Computed values

| Crystal | Symmetry | Case | Functional | Remark | Result |
|---|---|---|---|---|---|
| ordered Hf0.5Zr0.5O2 | Pc, No. 7 | complex of Ti substituting for Hf and Y substituting for Zr, polar orthorhombic phase, Hf and Zr in alternate (001) planes, charge 0, spin 1/2, about C1 symmetry, nucleus: O with 1 Ti at 1.93 Å, 1 Zr at 2.29 Å and 1 Hf at 2.46 Å, 2.23 Å from the atom with the most spin | DD-PBE0 on HSE06 geometries | a lower, rearranged state exists | isotropic ¹⁷O hyperfine coupling a -48.8 MHz; axial ¹⁷O hyperfine coupling b (A∥ = a + 2b) -76.5 MHz; quadrupole coupling eQVzz/h of ¹⁷O -7.19 MHz; net spin on the atom (in its Voronoi cell) 0.485 electrons |
| CuAl2 | I4/mcm | free-standing 0.8 nm thick (100) film, 8 atomic layers, both faces Al-terminated and cut 1.09 Å above the next Al layer, with 3.5 N atoms/nm² adsorbed in an ordered layer on the top face | r²SCAN | this method missed its lab check on elements' work functions; partly reconstructed from the ideal cut | work function (mean of the top and bottom faces) 4.38 eV |
| (01-12) InF3 | - | ligand transfer F* + B(CH3)3 → CH3* + BF(CH3)2, which hands CH3 to a top In atom (originally bonded to 6 F), surface area of 1.17 nm² per cell | r2SCAN+rVV10 | not checked against measurements | adsorption energy before reaction (negative if bound) -0.43 eV; reaction energy (from the separated reactants to the separated products) 0.05 eV; reaction energy (from the separated reactants to the adsorbed products, before desorption) -0.73 eV; desorption energy of the gaseous product 0.78 eV |
| fifth transition state in the aqueous oxidation of the Ge-Si bond of GeH(OH)2-SiH3 (a cluster model of SiGe) by H2O2 with HF | - | 3 further explicit waters, etchant at 1 mol/L, its parts already together, multistep oxidation; at this point: Ge-O forms, O-O breaks and 3 H transfers | ωB97M-V/SMD//B3LYP-D4 | - | Ge-Si Wiberg bond order (bond to the leaving group) 0.15; intrinsic atomic orbital charge on the central Ge 0.68 e; intrinsic atomic orbital charge on the leaving Si 0.95 e; Ge-O Wiberg bond order (forming bond) 0.28 |